Computed values

Ga2ZnMg6 (C2/m, #12) | r2SCAN | elastic modulus c46 -0.3 GPa
Ni4Co2La3 (C2/m, #12) | r2SCAN | d ln μ/d ln V of the magnetic moment μ 1.12 | bulk modulus B 85.2 GPa
C24H12Br2O6 (P-1, #2) | r2SCAN+rVV10 | calculated electronic band gap 3.7 eV
NpSc2FeO8 (Cmmm, #65) | HSE06 | calculated Eg^dir 2.50 eV | calculated band gap with SOC 2.30 eV
ZrY4As5 (I4/m, #87) | r2SCAN | elastic modulus c11 198 GPa | elastic modulus c12 44.9 GPa | elastic modulus c13 28.5 GPa | elastic modulus c33 212 GPa | elastic modulus c44 47.1 GPa | elastic modulus c66 63.5 GPa
PuAuCd2O6 (C2/m, #12) | r2SCAN+U | saturation magnetization 0.24 T
IrV2Ti8 (C2/m, #12) | r2SCAN | Ti 3d electron count per atom (filled states) 3.0 | band center ε_3d − EF of occupied Ti states -1.39 eV | V 3d electron count per atom (filled states) 3.9 | band center ε_3d − EF of occupied V states -1.39 eV | Ir 5d electron count per atom (filled states) 8.0 | band center ε_5d − EF of occupied Ir states -3.58 eV
IrCo (Pmmn, #59) | r2SCAN | total DOS at the Fermi energy calculated with SOC 1.01 per eV per atom | cohesive energy with SOC 5.46 eV per atom
Rh12SrSi6 (R-3m, #166) | r2SCAN | Sr 4d partial density of states at the Fermi level per eV per Sr atom 0.17 | Rh 4d partial density of states at the Fermi level per eV per Rh atom 0.66 | Si 3p partial density of states at the Fermi level per eV per Si atom 0.093
PaAuSr2S5 (Cmc21, #36) | r2SCAN+rVV10 | barycentre of the filled part of the S 3p band referenced to the valence band edge Ev -3.11 eV
CeSBr3 (C2/m, #12) | r2SCAN+U | Drude plasma energy ħΩ_p 0.41 eV | r.m.s. Fermi speed 0.46 ×10⁵ m/s | ρ·λ 144 ×10⁻¹⁶ Ω m² | plasma frequency along the direction where it is lowest 0.31 eV | plasma frequency along the direction where it is highest 0.51 eV | resistivity × MFP along the best axis 97.7 ×10⁻¹⁶ Ω m²
LaPt2In (R-3m) | r2SCAN | La 5d partial density of states at the Fermi level per eV per La atom 0.58 | La 4f partial density of states at the Fermi level per eV per La atom 0.083 | Pt 5d partial density of states at the Fermi level per eV per Pt atom 0.18 | In 5s partial density of states at the Fermi level per eV per In atom 0.044 | In 5p partial density of states at the Fermi level per eV per In atom 0.56